Calculated properties

monoclinic hafnium dioxide, W_Hf defect, total magnetic moment 0 μB for q = +2 and 1 μB for q = +1; DD-r²SCAN (remark: such values missed their lab check); Franck–Condon energy EFC in final charge state +2, from the ground-state geometry of initial charge state +1 0.94 eV; HR factor, q = +2, starting at the q = +1 geometry 17; energy of the effective phonon mode at charge +2, 1D configuration coordinate for the +2/+1 transition 47 meV; Franck–Condon energy EFC in final charge state +1, from the ground-state geometry of initial charge state +2 0.98 eV; HR factor, q = +1, starting at the q = +2 geometry 18; energy of the effective phonon mode at charge +1, 1D configuration coordinate for the +2/+1 transition 47 meV
InGaZnO4 (IGZO) (P2/m), V_Ga defect, no cation disorder, net spin moment 0 μB in charge state -1 and 1 μB in charge state -2, charge state -1 being a metastable configuration; DD-r²SCAN (remark: one charge is never the lowest (negative U); the same atoms are lower as another defect; a lower electronic state was found; such values missed their lab check); Franck–Condon energy EFC in final charge state -1, from the ground-state geometry of initial charge state -2 0.78 eV; HR factor, q = -1, starting at the q = -2 geometry 25; energy of the effective phonon mode at charge -1, 1D configuration coordinate for the -1/-2 transition 24 meV; Franck–Condon energy EFC in final charge state -2, from the ground-state geometry of initial charge state -1 0.86 eV; HR factor, q = -2, starting at the q = -1 geometry 25; energy of the effective phonon mode at charge -2, 1D configuration coordinate for the -1/-2 transition 28 meV
zinc-blende GaP, Tc on Ga's site, net spin 0 μB at charge 0 and 1 μB at charge -1; HSE06 (remark: such values missed their lab check); Franck–Condon energy EFC in final charge state 0, from the ground-state geometry of initial charge state -1 0.19 eV; HR factor, q = 0, starting at the q = -1 geometry 9.3; energy of the effective phonon mode at charge 0, 1D configuration coordinate for the 0/-1 transition 18 meV; Franck–Condon energy EFC in final charge state -1, from the ground-state geometry of initial charge state 0 0.18 eV; HR factor, q = -1, starting at the q = 0 geometry 9.1; energy of the effective phonon mode at charge -1, 1D configuration coordinate for the 0/-1 transition 18 meV
alpha-Al2O3 (R-3c), Ru on Al's site, net spin 2 μB at charge -3 and 1 μB at charge -4, in a metastable form at charge -3; DD-r²SCAN (remark: one charge is never the lowest (negative U); an unsure charge correction; from an extrapolated curve; such values missed their lab check); Franck–Condon energy EFC in final charge state -4, from the ground-state geometry of initial charge state -3 2.47 eV
beta-silicon nitride, P_Si–H_i, total magnetization (μB): 0 for q = +2, 1 for q = +1, metastable minimum for q = +2; HISS (remark: a lower electronic state was found; it has rearranged away from the named sites; one charge is never the lowest (negative U); the pair isn't bound at some charges; from an extrapolated curve; such values missed their lab check); Franck–Condon energy EFC in final charge state +1, from the ground-state geometry of initial charge state +2 2.99 eV
4H-silicon carbide (P63mc), Pt_i defect, total magnetic moment 1 μB for q = +1 and 0 μB for q = 0; r²SCAN (remark: such values missed their lab check); Franck–Condon energy EFC in final charge state +1, from the ground-state geometry of initial charge state 0 0.37 eV; HR factor, q = +1, starting at the q = 0 geometry 11; energy of the effective phonon mode at charge +1, 1D configuration coordinate for the +1/0 transition 27 meV; Franck–Condon energy EFC in final charge state 0, from the ground-state geometry of initial charge state +1 0.56 eV; HR factor, q = 0, starting at the q = +1 geometry 12; energy of the effective phonon mode at charge 0, 1D configuration coordinate for the +1/0 transition 41 meV
wurtzite GaN (P63mc), Si on N's site, net spin 0 μB at charge +3 and 1 μB at charge +2; r²SCAN (remark: it has rearranged away from the named sites; one charge is never the lowest (negative U); the same atoms are lower as another defect; such values missed their lab check); Franck–Condon energy EFC in final charge state +3, from the ground-state geometry of initial charge state +2 0.57 eV; HR factor, q = +3, starting at the q = +2 geometry 21; energy of the effective phonon mode at charge +3, 1D configuration coordinate for the +3/+2 transition 21 meV; Franck–Condon energy EFC in final charge state +2, from the ground-state geometry of initial charge state +3 0.60 eV; HR factor, q = +2, starting at the q = +3 geometry 22; energy of the effective phonon mode at charge +2, 1D configuration coordinate for the +3/+2 transition 22 meV
low quartz (silicon dioxide), S_O–V_O, total magnetization (μB): 1 for q = +1, 0 for q = 0, metastable minimum for q = +1; HISS (remark: one charge is never the lowest (negative U); such values missed their lab check); Franck–Condon energy EFC in final charge state +1, from the ground-state geometry of initial charge state 0 1.11 eV; HR factor, q = +1, starting at the q = 0 geometry 22; energy of the effective phonon mode at charge +1, 1D configuration coordinate for the +1/0 transition 41 meV; Franck–Condon energy EFC in final charge state 0, from the ground-state geometry of initial charge state +1 1.16 eV; HR factor, q = 0, starting at the q = +1 geometry 21; energy of the effective phonon mode at charge 0, 1D configuration coordinate for the +1/0 transition 45 meV
monoclinic ZrO2 (P21/c), Al on Zr's site, net spin 2 μB at charge +1 and 1 μB at charge 0; HSE06 (remark: the same atoms are lower as another defect; from an extrapolated curve; such values missed their lab check); Franck–Condon energy EFC in final charge state +1, from the ground-state geometry of initial charge state 0 1.02 eV; HR factor, q = +1, starting at the q = 0 geometry 24
diamond cubic silicon, Au_i defect, total magnetic moment 0 μB for q = +1 and 1 μB for q = 0; HISS (remark: one charge is never the lowest (negative U); such values missed their lab check); Franck–Condon energy EFC in final charge state +1, from the ground-state geometry of initial charge state 0 0.16 eV
diamond-cubic germanium (Fd-3m), C_i defect, total magnetic moment 0 μB for q = 0 and 1 μB for q = -1; HSE06 (remark: the spin is unsure; a lower electronic state was found; such values missed their lab check); Franck–Condon energy EFC in final charge state 0, from the ground-state geometry of initial charge state -1 0.78 eV; Franck–Condon energy EFC in final charge state -1, from the ground-state geometry of initial charge state 0 0.23 eV
β-Ga2O3 (C2/m), N on O's site, on the O site with 3 Ga neighbours at a mean 1.87 Å, net spin 1 μB at charge +2 and 0 μB at charge +1, in a metastable form at charge +2; DD-r²SCAN (remark: from an extrapolated curve; such values missed their lab check); Franck–Condon energy EFC in final charge state +2, from the ground-state geometry of initial charge state +1 1.28 eV; HR factor, q = +2, starting at the q = +1 geometry 36